1. gaseous RhCp(vtms), name: (cyclopentadienyl)(vinyltrimethylsilane)rhodium: binary-encounter-Bethe (BEB) theory on Hartree-Fock orbitals with an ωB97M-V threshold (remark: not checked against measurements) electron collisional ionisation rate coefficient in a Maxwellian plasma with kT_e = 2 eV 1.6e-15 m³/s, electron collisional ionisation rate coefficient in a Maxwellian plasma with kT_e = 3 eV 9.3e-15 m³/s, electron collisional ionisation rate coefficient in a Maxwellian plasma with kT_e = 5 eV 5e-14 m³/s, electron collisional ionisation rate coefficient in a Maxwellian plasma with kT_e = 10 eV 2.4e-13 m³/s
2. gaseous TaCl2(OH), name: dichloro(hydroxo)tantalum: binary-encounter-Bethe (BEB) theory on G0W0 levels//ωB97X-D3(BJ) (remark: not checked against measurements; a ground state's spin is unsure; spin-contaminated) electron collisional ionisation rate coefficient in a Maxwellian plasma with kT_e = 2 eV 1e-15 m³/s, electron collisional ionisation rate coefficient in a Maxwellian plasma with kT_e = 3 eV 5.5e-15 m³/s, electron collisional ionisation rate coefficient in a Maxwellian plasma with kT_e = 5 eV 2.7e-14 m³/s, electron collisional ionisation rate coefficient in a Maxwellian plasma with kT_e = 10 eV 1.2e-13 m³/s
3. gaseous SbH2(OSiMe3), name: dihydrido(trimethylsiloxo)antimony: binary-encounter-Bethe (BEB) theory on G0W0 levels//ωB97X-D3(BJ) (remark: not checked against measurements) electron collisional ionisation rate coefficient in a Maxwellian plasma with kT_e = 2 eV 4.9e-16 m³/s, electron collisional ionisation rate coefficient in a Maxwellian plasma with kT_e = 3 eV 4.2e-15 m³/s, electron collisional ionisation rate coefficient in a Maxwellian plasma with kT_e = 5 eV 2.8e-14 m³/s, electron collisional ionisation rate coefficient in a Maxwellian plasma with kT_e = 10 eV 1.4e-13 m³/s
4. gaseous Ru(CO)3(tBu-dad), name: tricarbonyl(1,4-di-tert-butyl-1,4-diazabutadiene)ruthenium: binary-encounter-Bethe (BEB) theory on G0W0 levels//ωB97X-D3(BJ) (remark: not checked against measurements) electron collisional ionisation rate coefficient in a Maxwellian plasma with kT_e = 2 eV 2.3e-15 m³/s, electron collisional ionisation rate coefficient in a Maxwellian plasma with kT_e = 3 eV 1.3e-14 m³/s, electron collisional ionisation rate coefficient in a Maxwellian plasma with kT_e = 5 eV 6.9e-14 m³/s, electron collisional ionisation rate coefficient in a Maxwellian plasma with kT_e = 10 eV 3.4e-13 m³/s
5. gaseous SiCl3(NCO), name: trichloro(isocyanato)silane: binary-encounter-Bethe (BEB) theory on G0W0 levels//ωB97X-D3(BJ) (remark: not checked against measurements) electron collisional ionisation rate coefficient in a Maxwellian plasma with kT_e = 2 eV 1.8e-16 m³/s, electron collisional ionisation rate coefficient in a Maxwellian plasma with kT_e = 3 eV 2.1e-15 m³/s, electron collisional ionisation rate coefficient in a Maxwellian plasma with kT_e = 5 eV 1.7e-14 m³/s, electron collisional ionisation rate coefficient in a Maxwellian plasma with kT_e = 10 eV 1e-13 m³/s
6. gaseous AlMe2F, name: fluorodimethylaluminium: binary-encounter-Bethe (BEB) theory on G0W0 levels//ωB97X-D3(BJ) (remark: not checked against measurements) electron collisional ionisation rate coefficient in a Maxwellian plasma with kT_e = 2 eV 1.4e-16 m³/s, electron collisional ionisation rate coefficient in a Maxwellian plasma with kT_e = 3 eV 1.4e-15 m³/s, electron collisional ionisation rate coefficient in a Maxwellian plasma with kT_e = 5 eV 1.1e-14 m³/s, electron collisional ionisation rate coefficient in a Maxwellian plasma with kT_e = 10 eV 6.4e-14 m³/s
7. gaseous XeF4, name: xenon tetrafluoride: binary-encounter-Bethe (BEB) theory on G0W0 levels//ωB97X-D3(BJ) (remark: not checked against measurements) electron collisional ionisation rate coefficient in a Maxwellian plasma with kT_e = 2 eV 3.2e-17 m³/s, electron collisional ionisation rate coefficient in a Maxwellian plasma with kT_e = 3 eV 4.9e-16 m³/s, electron collisional ionisation rate coefficient in a Maxwellian plasma with kT_e = 5 eV 5.3e-15 m³/s, electron collisional ionisation rate coefficient in a Maxwellian plasma with kT_e = 10 eV 4e-14 m³/s
8. gaseous ReO2F, name: fluorodioxorhenium: binary-encounter-Bethe (BEB) theory on G0W0 levels//ωB97X-D3(BJ) (remark: not checked against measurements) electron collisional ionisation rate coefficient in a Maxwellian plasma with kT_e = 2 eV 1.3e-16 m³/s, electron collisional ionisation rate coefficient in a Maxwellian plasma with kT_e = 3 eV 1.2e-15 m³/s, electron collisional ionisation rate coefficient in a Maxwellian plasma with kT_e = 5 eV 8.6e-15 m³/s, electron collisional ionisation rate coefficient in a Maxwellian plasma with kT_e = 10 eV 5e-14 m³/s
9. gaseous CFI, name: fluoroiodomethylene: binary-encounter-Bethe (BEB) theory on G0W0 levels//ωB97X-D3(BJ) (remark: not checked against measurements) electron collisional ionisation rate coefficient in a Maxwellian plasma with kT_e = 2 eV 3e-16 m³/s, electron collisional ionisation rate coefficient in a Maxwellian plasma with kT_e = 3 eV 2.3e-15 m³/s, electron collisional ionisation rate coefficient in a Maxwellian plasma with kT_e = 5 eV 1.4e-14 m³/s, electron collisional ionisation rate coefficient in a Maxwellian plasma with kT_e = 10 eV 6.3e-14 m³/s
10. gaseous Ni(OH)(iPr-amd), name: (N,N'-diisopropylacetamidinato)(hydroxo)nickel: binary-encounter-Bethe (BEB) theory on Hartree-Fock orbitals with an ωB97M-V threshold (remark: not checked against measurements) electron collisional ionisation rate coefficient in a Maxwellian plasma with kT_e = 2 eV 6.9e-16 m³/s, electron collisional ionisation rate coefficient in a Maxwellian plasma with kT_e = 3 eV 4.8e-15 m³/s, electron collisional ionisation rate coefficient in a Maxwellian plasma with kT_e = 5 eV 3.1e-14 m³/s, electron collisional ionisation rate coefficient in a Maxwellian plasma with kT_e = 10 eV 1.7e-13 m³/s
11. gaseous Mo(NtBu)2Br, name: bromobis(tert-butylimido)molybdenum: binary-encounter-Bethe (BEB) theory on G0W0 levels//ωB97X-D3(BJ) (remark: not checked against measurements) electron collisional ionisation rate coefficient in a Maxwellian plasma with kT_e = 2 eV 1.2e-15 m³/s, electron collisional ionisation rate coefficient in a Maxwellian plasma with kT_e = 3 eV 8.7e-15 m³/s, electron collisional ionisation rate coefficient in a Maxwellian plasma with kT_e = 5 eV 5.4e-14 m³/s, electron collisional ionisation rate coefficient in a Maxwellian plasma with kT_e = 10 eV 2.7e-13 m³/s
12. gaseous AlH(CF3), name: hydrido(trifluoromethyl)aluminium: binary-encounter-Bethe (BEB) theory on G0W0 levels//ωB97X-D3(BJ) (remark: not checked against measurements) electron collisional ionisation rate coefficient in a Maxwellian plasma with kT_e = 2 eV 2.2e-16 m³/s, electron collisional ionisation rate coefficient in a Maxwellian plasma with kT_e = 3 eV 1.5e-15 m³/s, electron collisional ionisation rate coefficient in a Maxwellian plasma with kT_e = 5 eV 9.6e-15 m³/s, electron collisional ionisation rate coefficient in a Maxwellian plasma with kT_e = 10 eV 5.1e-14 m³/s
13. gaseous TaMeCl, name: chloro(methyl)tantalum: binary-encounter-Bethe (BEB) theory on G0W0 levels//ωB97X-D3(BJ) (remark: not checked against measurements; a ground state's spin is unsure) electron collisional ionisation rate coefficient in a Maxwellian plasma with kT_e = 2 eV 1e-15 m³/s, electron collisional ionisation rate coefficient in a Maxwellian plasma with kT_e = 3 eV 5.8e-15 m³/s, electron collisional ionisation rate coefficient in a Maxwellian plasma with kT_e = 5 eV 2.8e-14 m³/s, electron collisional ionisation rate coefficient in a Maxwellian plasma with kT_e = 10 eV 1.2e-13 m³/s
14. gaseous GaMeCl2, name: dichloro(methyl)gallium: binary-encounter-Bethe (BEB) theory on G0W0 levels//ωB97X-D3(BJ) (remark: not checked against measurements) electron collisional ionisation rate coefficient in a Maxwellian plasma with kT_e = 2 eV 2.2e-16 m³/s, electron collisional ionisation rate coefficient in a Maxwellian plasma with kT_e = 3 eV 2.2e-15 m³/s, electron collisional ionisation rate coefficient in a Maxwellian plasma with kT_e = 5 eV 1.6e-14 m³/s, electron collisional ionisation rate coefficient in a Maxwellian plasma with kT_e = 10 eV 8.7e-14 m³/s
15. gaseous LaOBr, name: bromooxolanthanum: binary-encounter-Bethe (BEB) theory on G0W0 levels//ωB97X-D3(BJ) (remark: not checked against measurements) electron collisional ionisation rate coefficient in a Maxwellian plasma with kT_e = 2 eV 8e-16 m³/s, electron collisional ionisation rate coefficient in a Maxwellian plasma with kT_e = 3 eV 5.3e-15 m³/s, electron collisional ionisation rate coefficient in a Maxwellian plasma with kT_e = 5 eV 2.7e-14 m³/s, electron collisional ionisation rate coefficient in a Maxwellian plasma with kT_e = 10 eV 1.1e-13 m³/s
16. gaseous CoCp(CO)(NCMe), name: (acetonitrile)(carbonyl)(cyclopentadienyl)cobalt: binary-encounter-Bethe (BEB) theory on Hartree-Fock orbitals with an ωB97M-V threshold (remark: not checked against measurements; its ionization threshold is unsure; a ground state's spin is unsure) electron collisional ionisation rate coefficient in a Maxwellian plasma with kT_e = 2 eV 1.8e-15 m³/s, electron collisional ionisation rate coefficient in a Maxwellian plasma with kT_e = 3 eV 7.9e-15 m³/s, electron collisional ionisation rate coefficient in a Maxwellian plasma with kT_e = 5 eV 3.5e-14 m³/s, electron collisional ionisation rate coefficient in a Maxwellian plasma with kT_e = 10 eV 1.6e-13 m³/s
17. gaseous [LiH]2, name: lithium hydride dimer: binary-encounter-Bethe (BEB) theory on G0W0 levels//ωB97X-D3(BJ) (remark: not checked against measurements) electron collisional ionisation rate coefficient in a Maxwellian plasma with kT_e = 2 eV 7.5e-16 m³/s, electron collisional ionisation rate coefficient in a Maxwellian plasma with kT_e = 3 eV 4.2e-15 m³/s, electron collisional ionisation rate coefficient in a Maxwellian plasma with kT_e = 5 eV 1.9e-14 m³/s, electron collisional ionisation rate coefficient in a Maxwellian plasma with kT_e = 10 eV 6.5e-14 m³/s
18. gaseous W(CO)4(PH3), name: tetracarbonyl(phosphine)tungsten: binary-encounter-Bethe (BEB) theory on G0W0 levels//ωB97X-D3(BJ) (remark: not checked against measurements) electron collisional ionisation rate coefficient in a Maxwellian plasma with kT_e = 2 eV 1.5e-15 m³/s, electron collisional ionisation rate coefficient in a Maxwellian plasma with kT_e = 3 eV 8e-15 m³/s, electron collisional ionisation rate coefficient in a Maxwellian plasma with kT_e = 5 eV 3.9e-14 m³/s, electron collisional ionisation rate coefficient in a Maxwellian plasma with kT_e = 10 eV 1.8e-13 m³/s
19. gaseous MnBr3, name: manganese tribromide: binary-encounter-Bethe (BEB) theory on G0W0 levels//ωB97X-D3(BJ) (remark: not checked against measurements) electron collisional ionisation rate coefficient in a Maxwellian plasma with kT_e = 2 eV 4.7e-16 m³/s, electron collisional ionisation rate coefficient in a Maxwellian plasma with kT_e = 3 eV 4e-15 m³/s, electron collisional ionisation rate coefficient in a Maxwellian plasma with kT_e = 5 eV 2.6e-14 m³/s, electron collisional ionisation rate coefficient in a Maxwellian plasma with kT_e = 10 eV 1.2e-13 m³/s
20. gaseous SnMe3(Me-amd), name: (N,N'-dimethylacetamidinato)trimethyltin: binary-encounter-Bethe (BEB) theory on G0W0 levels//ωB97X-D3(BJ) (remark: not checked against measurements) electron collisional ionisation rate coefficient in a Maxwellian plasma with kT_e = 2 eV 1.1e-15 m³/s, electron collisional ionisation rate coefficient in a Maxwellian plasma with kT_e = 3 eV 7.5e-15 m³/s, electron collisional ionisation rate coefficient in a Maxwellian plasma with kT_e = 5 eV 4.5e-14 m³/s, electron collisional ionisation rate coefficient in a Maxwellian plasma with kT_e = 10 eV 2.2e-13 m³/s
21. gaseous Sn(SH)2, name: bis(sulfanyl)tin: binary-encounter-Bethe (BEB) theory on G0W0 levels//ωB97X-D3(BJ) (remark: not checked against measurements) electron collisional ionisation rate coefficient in a Maxwellian plasma with kT_e = 2 eV 7.6e-16 m³/s, electron collisional ionisation rate coefficient in a Maxwellian plasma with kT_e = 3 eV 5.2e-15 m³/s, electron collisional ionisation rate coefficient in a Maxwellian plasma with kT_e = 5 eV 2.8e-14 m³/s, electron collisional ionisation rate coefficient in a Maxwellian plasma with kT_e = 10 eV 1.2e-13 m³/s
22. gaseous Ga(allyl)Me, name: (allyl)(methyl)gallium: binary-encounter-Bethe (BEB) theory on G0W0 levels//ωB97X-D3(BJ) (remark: not checked against measurements) electron collisional ionisation rate coefficient in a Maxwellian plasma with kT_e = 2 eV 8.9e-16 m³/s, electron collisional ionisation rate coefficient in a Maxwellian plasma with kT_e = 3 eV 5.1e-15 m³/s, electron collisional ionisation rate coefficient in a Maxwellian plasma with kT_e = 5 eV 2.6e-14 m³/s, electron collisional ionisation rate coefficient in a Maxwellian plasma with kT_e = 10 eV 1.2e-13 m³/s
23. gaseous SF2Br, name: bromodifluorosulfur: binary-encounter-Bethe (BEB) theory on G0W0 levels//ωB97X-D3(BJ) (remark: not checked against measurements) electron collisional ionisation rate coefficient in a Maxwellian plasma with kT_e = 2 eV 1.2e-16 m³/s, electron collisional ionisation rate coefficient in a Maxwellian plasma with kT_e = 3 eV 1.2e-15 m³/s, electron collisional ionisation rate coefficient in a Maxwellian plasma with kT_e = 5 eV 9.4e-15 m³/s, electron collisional ionisation rate coefficient in a Maxwellian plasma with kT_e = 10 eV 5.5e-14 m³/s
24. gaseous WCl6, name: tungsten hexachloride: binary-encounter-Bethe (BEB) theory on G0W0 levels//ωB97X-D3(BJ) (remark: not checked against measurements) electron collisional ionisation rate coefficient in a Maxwellian plasma with kT_e = 2 eV 4.7e-16 m³/s, electron collisional ionisation rate coefficient in a Maxwellian plasma with kT_e = 3 eV 4.6e-15 m³/s, electron collisional ionisation rate coefficient in a Maxwellian plasma with kT_e = 5 eV 3.3e-14 m³/s, electron collisional ionisation rate coefficient in a Maxwellian plasma with kT_e = 10 eV 1.8e-13 m³/s